Crystal & Symmetry & System & Method & Result \\
\hline
ordered Ga$_{0.25}$Al$_{0.75}$P & P$\bar{4}$3m & C interstitial defect, chemically ordered alloy & r²SCAN & Bader charge of the C atom (defect charge +2) -2.06 e; Bader charge of the C atom (defect charge +1) -2.11 e; Bader charge of the C atom (defect charge 0) -2.15 e; Bader charge of the C atom (defect charge -1) -2.60 e; Bader charge of the C atom (defect charge -2) -2.59 e \\
antimonselite (diantimony triselenide) & - & C dopant on a Se site, 4c Wyckoff site, 3 Sb neighbors, mean distance 2.87 Å & r²SCAN+rVV10 & Bader charge of the C atom (defect charge +4) -0.77 e; Bader charge of the C atom (defect charge +2) -0.96 e; Bader charge of the C atom (defect charge -2) -1.46 e \\